DFT results

r2SCAN gives interfacial Pd in the Mo(110)/N-TiN(111) coincidence interface (N-terminated TiN) (0.98 nm² of interface per solute atom, surface cell ratio 14:13, relative rotation 0.8°, residual TiN strain 0.2% / -2.7%) (remark: not checked against measurements; an idealized interface, with no sites tried inside the TiN; the fracture surfaces are metastable) a free-surface segregation energy, solute on the TiN fracture surface, referenced to a substitutional site in bulk molybdenum (negative if bound) of -0.01 eV.
r2SCAN predicts that Ag at the Σ11 (113)[1-10] symmetric tilt grain boundary in bcc Mo (one solute per 0.99 nm² of boundary area) (remark: not checked against measurements) has a surface binding energy of the solute relative to a substitutional site in bulk Mo, negative for binding, for the site inherited from the cleaved boundary of -2.23 eV.
r2SCAN predicts that Mn at the Mo/TaN coincidence phase boundary, (110) plane of Mo against the N-terminated (0001) plane of WC-type TaN (1.05 nm² of interface per solute atom, surface cell ratio 15:14, relative rotation 0.4°, residual TaN strain 1.4% / -0.7%) (remark: not checked against measurements; an idealized interface, with no sites tried inside the TaN; the fracture surfaces are metastable) has a surface segregation energy, substitutional solute in bulk Mo to the Mo fracture surface, negative if bound of -0.99 eV.